Computed values

We ran rev-vdW-DF2 on a (0 0 1)-oriented Al3Nb surface (I4/mmm, no. 139) (outer planes as cut: AlNb/Al2/AlNb/Al2 at depths of 0.0/2.2/4.3/6.5 Å, axes: 3.8 × 3.8 × 8.6 Å) (remark: not checked against measurements) and found that its surface energy per unit area (at mid-range chemical potentials) is 2.48 J/m², its surface energy per unit area (Al-poor limit) is 2.21 J/m² and its surface energy per unit area (Al-rich limit) is 2.75 J/m².

We ran ωB97M-V//r2SCAN+rVV10 on Si(OEt)4 adsorbed on bare Si0.5Ge0.5(100), with buckled dimers (p(2×2)) (coverage 0.82 per nm², intact) (remark: the same calculation in r2SCAN+rVV10 missed its lab check; one random arrangement of the alloy) and found that its E_ads (negative for stable adsorption) is -1.93 eV.

When a free-standing (001) film of 6 cation layers cut from polar orthorhombic (Pca21) HfO2 (polar axis c, with 1 H2O taken up on each face per 26 Å² cell, faces named by its polarization as cut) is calculated with r2SCAN+rVV10 (remark: not checked against measurements; the film left that phase as it relaxed, and what it became depends on the search), the distance between cation planes 1 and 2, counting from the positively polarised side is 2.297 Å, the distance between cation planes 2 and 3, counting from the positively polarised side is 2.824 Å, the distance between cation planes 3 and 4, counting from the positively polarised side is 2.293 Å, the distance between cation planes 4 and 5, counting from the positively polarised side is 2.824 Å and the distance between cation planes 5 and 6, counting from the positively polarised side is 2.297 Å.

When SiMe2Cl2 adsorbed on Si(100)-(2×1), with one H on each dimer atom (coverage 0.85 per nm², intact) is calculated with r2SCAN+rVV10, the net Bader charge of the adsorbate is -0.01 e and the adsorption-induced vacuum level shift is -0.68 eV.

We ran LDA on monoclinic P21/c ZrO2 with 6.25% cation-site Sb doping and 1.56% of O sites vacant for charge compensation (stress-free, one quasi-random Zr30Sb2O63 cell) (remark: not checked against measurements) and found that its pseudocubic short-axis length is 5.095 Å, its median of the three pseudocubic lattice parameters is 5.202 Å and its longest edge of the pseudocubic cell is 5.252 Å.

When gaseous PtMe⁺ (singlet, cation of: methylplatinum) is calculated with r2SCAN-D4//ωB97X-D3(BJ) (remark: lacks the spin-orbit correction), the electronic energy of the triplet state with respect to the singlet state is 0.06 eV.

We ran B3LYP-D4/C-PCM on the third transition state in the aqueous cleavage of the Si-O bond of Si(OH)3-OGe(OH)3 (a cluster model of SiGe's oxide) by acid hydrolysis with H3O⁺ (3 further explicit waters, etchant at 1 mol/L, associative path; at this point: Si-O breaks) and found that its silicon–oxygen separation along the bond to the leaving group is 2.240 Å and its magnitude of the imaginary vibrational frequency is 122 cm-1.

When a S atom occupying an O lattice site in ferroelectric NbLiO3 (R3c, no. 161) is calculated with DD-RSH-CAM (remark: a further charge may be stable), the upper limit of the stable charge-state range is 6 e and the minimum stable charge state is 0.00 e.

When the gas-phase dissociative ionization e⁻ + YCl2(OMe) → YCl2⁺ + OCH3 + 2 e⁻ is calculated with PBE0-D3(BJ)//ωB97X-D3(BJ) (remark: not checked against measurements), the thermochemical onset at 0 K is 11.42 eV.

We ran r2SCAN on an O atom (bonded to 2 Ga and 1 Zn at 1.86 to 1.94 Å) in InGaZnO4 quenched into the amorphous state at 3 K ps⁻¹ (defect-free, quenched sample 1) (remark: such values missed their lab check; a learned potential made the glass) and found that its ¹⁷O quadrupolar coupling constant C_Q is 4.40 MHz and its EFG tensor asymmetry is 0.61.

We ran r2SCAN with HSE06 band edges on a Ce atom occupying a Zn lattice site in wurtzite ZnO (P63mc, no. 186) (in the growth that favours it most, with chemical potentials relative to the elements of -4.61 eV for Ce and 0 eV for Zn) (remark: not checked against measurements) and found that its ΔEf(q = +2) with the Fermi energy at the VBM is -2.71 eV, its ΔEf(q = +1) with the Fermi energy at the VBM is -1.04 eV and its ΔHf (EF = E_VBM + Eg/2) is -0.16 eV.

We ran r2SCAN+rVV10 on an MFM capacitor at 0 V (ferroelectric: tetragonal P4mm BaTiO3 (001), both electrodes: Pt (001)) (21 cation planes thick, ending in BaO, fcc Pt strained to fit the film, abrupt single-domain model) (remark: not checked against measurements) and found that its internal electric field along the film normal (positive along the polarization) is 1.1 MV/cm.